Calculations on tetragonal intermetallic In2ScAgPd2 [I4mm] with MACE-MPA-0 (machine-learned potential) yield a v_t (polycrystal) of 1.741 km/s and an elastic-constant Debye temperature T_D of 219.4 K.

With BLYP+D3(BJ), we obtain for monoclinic Cs2H5N [Cm] (remark: doubtful: it relaxed to a cell whose proportions differ from the given one's by over 8%) a v_t (polycrystal) of 1.112 km/s and an elastic-constant Debye temperature T_D of 138.1 K.

Calculations on Cs3K3Te2SSe3 [R3] with SevenNet-0 (machine-learned potential) yield a v_t (polycrystal) of 1.051 km/s and an elastic-constant Debye temperature T_D of 99.72 K.

With SevenNet-l3i5 (machine-learned potential), we obtain for monoclinic intermetallic V8CrW3 [C2/m] a v_t (polycrystal) of 2.353 km/s and an elastic-constant Debye temperature T_D of 329.8 K.

Calculations on monoclinic AlMo3PtTiW2 [Pm] with r²SCAN yield a v_t (polycrystal) of 2.934 km/s and an elastic-constant Debye temperature T_D of 392.2 K.

With GGA-PBEsol, we obtain for Ba2Ir2Al7In [P2/m] a v_t (polycrystal) of 2.368 km/s and an elastic-constant Debye temperature T_D of 281.8 K.

With GGA-PBEsol, we obtain for orthorhombic intermetallic Zr6NbBi [Amm2] a v_t (polycrystal) of 1.768 km/s and an elastic-constant Debye temperature T_D of 213.2 K.

With GGA-PBEsol, we obtain for orthorhombic intermetallic SrCaAuAl [Amm2] a v_t (polycrystal) of 1.624 km/s and an elastic-constant Debye temperature T_D of 178.0 K.

With r²SCAN, we obtain for orthorhombic Al2InSb3 (aluminum indium antimonide) [Cmc21] a v_t (polycrystal) of 2.459 km/s and an elastic-constant Debye temperature T_D of 258.5 K.

Calculations on tetragonal intermetallic LaY3AgAu [I4/mmm] with GGA-PBEsol yield a v_t (polycrystal) of 1.901 km/s and an elastic-constant Debye temperature T_D of 212.7 K.

With PET-OMAD-S (machine-learned potential), we obtain for triclinic Be4Cd2SSe5 [P1] a v_t (polycrystal) of 2.663 km/s and an elastic-constant Debye temperature T_D of 328.5 K.

Calculations on SrCaLa2Ag2Te6 [Pm] with r²SCAN yield a v_t (polycrystal) of 1.833 km/s and an elastic-constant Debye temperature T_D of 189.7 K.

Calculations on monoclinic As2Ba3In2P2 [Cm] with SevenNet-0 (machine-learned potential) yield a v_t (polycrystal) of 1.451 km/s and an elastic-constant Debye temperature T_D of 153.5 K.

Calculations on monoclinic CdS2SeTe3Zn5 [Cm] with PET-OMat-S (machine-learned potential) yield a v_t (polycrystal) of 2.133 km/s and an elastic-constant Debye temperature T_D of 238.5 K.

With MACE-MPA-0 (machine-learned potential), we obtain for Ag7AuGa2Sb [Cm] a v_t (polycrystal) of 1.202 km/s and an elastic-constant Debye temperature T_D of 153.5 K.

Calculations on orthorhombic intermetallic CoCu2Pd6 [Immm] with EAM (force field) yield a v_t (polycrystal) of 2.163 km/s and an elastic-constant Debye temperature T_D of 302.4 K.